DFT-r2SCAN run on interstitial H near the interface of amorphous SiO2 on amorphous InGaZnO4 (model 2), 0.4 Å into the amorphous SiO2 from interface 2, bonded to 1 O at charge +1, bonded to 1 Zn at charge -1 (remark: one site in one model; a metastable level in HSE06; the H stays a proton, with its electrons on the stack's own atoms; its depth differs with its charge; the same calculation in HSE06 missed its lab check) finished: ε(0/-1) − E_VBM, a-InGaZnO4 = 1.31 eV
DFT-r2SCAN run on H interstitial near the amorphous Al2O3/amorphous InGaZnO4 interface, 4.5 Å inside a-InGaZnO4 from interface 1, coordinated by 1 O (q = +1) or 1 Ga (q = -1) (remark: one site in one model; one charge is only metastable; the glass itself may hold the carrier; its depth differs with its charge; the same calculation in HSE06 missed its lab check) finished: ε(+1/-1) − E_VBM, a-InGaZnO4 = 2.30 eV